DFT results

[HSE] LaCr(AsO4)2 [P-3m1, no. 164]: computed band gap E_g = 4.82 eV
[r²SCAN] HfZrInC [P-3m1]: absorption cross section per unit volume of a small sphere in water from 400 to 700 nm = 15 μm²/μm³, absorption cross section per unit volume of a small sphere in water from 700 to 1350 nm = 5.4 μm²/μm³
[r2SCAN+U] ZnFeGaO4 [Imma]: bulk/shear modulus ratio = 2.36, longitudinal elastic wave velocity (v_l) = 7.21 km/s, transverse elastic wave velocity v_t = 3.75 km/s, v_m = 4.20 km/s, Debye temp. = 570 K, lower limit of lattice thermal conductivity = 1.7 W/m·K
[r²SCAN] Mg8Cu2Au [C2/m]: second-order elastic constant C46 = 2.0 GPa
[r²SCAN] BaAg3Au intermetallic [I4mm, no. 107]: maximum ρλ over the transport axes = 23.2 ×10⁻¹⁶ Ω m²
[r2SCAN+rVV10] K3Al2As3 (potassium aluminum arsenide) [P21/m, no. 11]: E(VB) − E(VB−1) = 0.22 eV
[r²SCAN] Ag14InGa intermetallic [Amm2, no. 38]: ⟨q_Bader⟩(Ag) = -0.04 e, ⟨q_Bader⟩(In) = 0.41 e, ⟨q_Bader⟩(Ga) = 0.15 e
[r²SCAN] Pt12Ga3Si (platinum gallium silicide) [P4/mmm, no. 123]: formation energy from the elements = -0.44 eV atom⁻¹